Computed values

Crystal, Space group, Case, Method, Result
rhombohedral CsUBr6, R-3m, -, r²SCAN+U shifted to the HSE06 gap, direct absorption onset at α = 1 μm⁻¹ 2.81 eV; computed offset of the absorption onset above the band gap 0.07 eV; direct absorption onset at α = 10 μm⁻¹ 3.31 eV; α at 589 nm (direct transitions only) 0.00 per μm; maximum theoretical PV efficiency for a 0.5-micrometer-thick absorber (direct absorption only) 6.8 %
monoclinic Ba3Sn2P4, P21/c, -, r²SCAN+rVV10, barium 5p occupation number per atom 6.0; centre of gravity of the occupied Ba 5p states with respect to the top of the valence band -12.94 eV; tin 5s occupation number per atom 1.3; centre of gravity of the occupied Sn 5s states with respect to the top of the valence band -7.79 eV; tin 5p occupation number per atom 2.4; phosphorus 3p occupation number per atom 4.4
hexagonal ZrTiSbP, P-6m2, -, r2SCAN, density of states at the Fermi level with spin-orbit coupling 0.30 per eV per atom
rhombohedral Li2Cu3SbO8, R-3, -, r²SCAN with spin–orbit coupling, r²SCAN bandgap including SOC 0.69 eV
orthorhombic HfZn, Cmcm, -, r2SCAN, D(E_F) 0.77 per eV per atom
orthorhombic C12H8N2O4Zn, Fdd2, -, r²SCAN+rVV10, ⟨q_Bader⟩(N) -1.35 e; ⟨q_Bader⟩(H) 0.12 e; ⟨q_Bader⟩(Zn) 1.33 e; ⟨q_Bader⟩(C) 0.45 e; ⟨q_Bader⟩(O) -1.25 e
Ac3Si2O7Cl3, P21, -, r2SCAN, actinium 6d occupation number per atom 1.1; centre of gravity of the occupied Ac 6d states with respect to the top of the valence band -2.29 eV; actinium 5f occupation number per atom 0.4; centre of gravity of the occupied Ac 5f states with respect to the top of the valence band -1.75 eV; silicon 3p occupation number per atom 0.9; centre of gravity of the occupied Si 3p states with respect to the top of the valence band -3.72 eV
tetragonal Cs2HfBr4F2, I4/mmm, -, r2SCAN, non-SOC r2SCAN band gap 3.75 eV
tetragonal Ru2GaAl, P4/mmm, ruthenium-99 Mössbauer spectra, r2SCAN, Ru isomer shift relative to Ru metal -0.48 mm/s; quadrupole coupling eQV_zz at the Ru site -0.01 mm/s; main component V_zz of the EFG tensor at Ru -0.09 ×10²¹ V/m²; Ru quadrupolar asymmetry parameter η_Q 0.00
monoclinic K2UO2I4, C2/m, -, HSE06, computed minimum vertical gap between the valence and conduction bands 2.59 eV; computed fundamental gap including spin–orbit effects 2.22 eV; computed smallest direct gap including spin–orbit coupling (SOC) 2.28 eV
cubic BaIrIn3, Pm-3m, -, r2SCAN, density of states at the Fermi level with spin-orbit coupling 0.33 per eV per atom
ThPaO4, R-3m, -, r2SCAN, magnetic moment 0.17 μ_B/atom
orthorhombic CePdSn, Pnma, -, r2SCAN, fractional change in magnetic moment per fractional change in volume 0.66; hydrostatic bulk modulus 81.1 GPa
tetragonal CaIrPtGa2, P4/nmm, -, r2SCAN, ⟨q_Bader⟩(Ca) 1.45 e; ⟨q_Bader⟩(Ir) -1.54 e; ⟨q_Bader⟩(Pt) -0.89 e; ⟨q_Bader⟩(Ga) 0.49 e
rhombohedral CoCr2GeO6, R3, -, r²SCAN+U, cobalt 3d occupation number per atom 7.2; centre of gravity of the occupied Co 3d states with respect to the top of the valence band -2.59 eV; chromium 3d occupation number per atom 4.1; centre of gravity of the occupied Cr 3d states with respect to the top of the valence band -2.25 eV; germanium 4s occupation number per atom 0.6; centre of gravity of the occupied Ge 4s states with respect to the top of the valence band -8.11 eV
C14H8Cu2N6O, C2/c, -, r²SCAN+rVV10 shifted to the HSE06 gap, zero-frequency electronic refractive index 1.96; optical dielectric constant 3.82; index of refraction at 589 nm 2.06; Δn (long-wavelength limit) 0.264; birefringence at 589 nm 0.333; direct absorption onset at α = 1 μm⁻¹ 1.97 eV